C4 Mo1 Ta2 W1 (space group P3m1, #156), Hf replacing Ta (Hf_Ta) (site 1 of 2), 1 in 8 by vdW-DF3-opt2 (remark: doubtful: it includes the strain energy of another functional's geometry) => ΔE_sub 0.49 eV
Cu3 Ti1 Zn4 (space group P4/mmm, #123), Li replacing Cu (Li_Cu) (site 3 of 3), 1 in 12 by r²SCAN => ΔE_sub -0.46 eV
Hf1 Sb1 (space group P213, #198), Nb replacing Hf (Nb_Hf), 1 in 16 by r²SCAN => ΔE_sub 0.72 eV
hexagonal PtSn, Si replacing Sn (Si_Sn), 1 in 24 by PBEsol => ΔE_sub 0.19 eV